With HISS+SOC, we obtain for the monoclinic Sr2VN3 (001) surface [C2/c, monoclinic] (film 6.1 angstroms in thickness) a calculated smallest direct gap of 3.166 eV.
With HSE06, we obtain for bismuth at the tin position (Bi_Sn) (site 5 of 5) in monoclinic Sn5Ge3Si4 [Pm, monoclinic] (1-in-10 replacement) a density of states within about 0.4 eV of the Fermi level of 0.163 states/eV per atom.
With HSE06+D3, we obtain for monoclinic Li2Y2IBr7 [Cm, monoclinic] a mean distance from I to its 3 nearest neighbours of 2.943 Å and a mean distance from Br to its 3 nearest neighbours of 2.798 Å.
Calculations on a neutral tantalum-on-tungsten antisite (Ta_W) in rhombohedral TaWS4 [R3m, rhombohedral] (24-atom supercell) with GAM yield a density of states within about 0.4 eV of the Fermi level of 0.445 states/eV per atom.
With HSE06, we obtain for Ta2WAl [P4/mmm] a bulk modulus of 212 GPa.
Calculations on the cubic RhSn2 (110) surface [Fm-3m, cubic] (film 11.2 angstroms in thickness) with HSE06 yield a work function of 4.51 eV.
Calculations on the (111) surface of Rh3Ni [Pm-3m] (8.6 Å film) with HSE06 (remark: doubtful: the cells may be in different spin or electronic states, so their differences needn't come from the stated change) yield a density of states within about 0.2 eV of the Fermi level of 0.628 states/eV per atom, a spin polarisation near the Fermi level of -40.86 % and a largest spin moment on one atom of 1.364 μB.
Calculations on orthorhombic Mg2NiO4 [Imma, orthorhombic] with DD-r2SCANH yield a calculated widest gap near the Fermi level of 2.445 eV and a calculated gap between filled and empty levels of 2.445 eV.
Calculations on the orthorhombic ScHfAg (010) surface [Pnma, orthorhombic] (film 9.5 angstroms in thickness) with PET-OMAD-S (machine-learned potential) yield a surface energy of 1.70 J/m².
Calculations on orthorhombic ZrTaNbMoS8 [Pmm2, orthorhombic] with rVV10 (remark: doubtful: two programs disagree under rVV10) yield a magnetic moment of 0.08 μB per atom.
With vdW-DF-C09, we obtain for monoclinic Y4AuGaO [P21/m, monoclinic] a density of states within about 0.4 eV of the Fermi level of 0.446 states/eV per atom.
With LDA, we obtain for a neutral cadmium monovacancy (V_Cd) (site 6 of 8) in trigonal Cd8SSe7 [P3m1, trigonal] (supercell size: 48 atoms, reference: pure elements) (remark: doubtful: it includes the strain energy of another functional's geometry) a formation energy of 3.57 eV.
Calculations on 1T-NbTe2 [P-3m1, trigonal] with optPBE-vdW yield a density of states within about 0.4 eV of the Fermi level of 0.605 states/eV per atom.
Calculations on As substituting for Se in ScAuSnS2Se [Cmcm] (1 in 6) with MS-PBEl (remark: doubtful: it includes the strain energy of another functional's geometry) yield a substitution energy of 1.34 eV.
Calculations on orthorhombic K2PdS2 [Cmc21, orthorhombic] with PET-MAD-S 1.6 (machine-learned potential) (remark: without LO-TO splitting) yield a highest zone-center phonon of 333 cm⁻¹.
Calculations on the hexagonal MnFe3 (0001) surface [P63/mmc, hexagonal] (film 5.8 angstroms in thickness) with PBEsol (remark: doubtful) yield a magnetic moment of 0.63 μB per atom.